First-principles data

crystal	symmetry	method	near-Fermi-level density of states (DOS, window half-width ≈ 0.4 eV) [states/eV per atom]	G$_{VRH}$ [GPa]	Hill Young's modulus E$_{H}$ [GPa]	polycrystalline Poisson's ratio ν (Hill average)	isotropic aggregate V$_{P}$ [km/s]	shear sound speed (polycrystalline) [km/s]
HfZr$_{4}$In	P2/m, monoclinic	GGA-PBEsol	1.129	36.97	99.15	0.341	4.276	2.100